First-principles data

diffusion of the interstitial H along the Σ3 (112)[1-10] symmetric tilt grain boundary in CsCl-type RhAl
functional: r2SCAN meta-GGA
remark: not checked against measurements
segregation energy from the same defect in bulk RhAl (negative if bound): -1.02 eV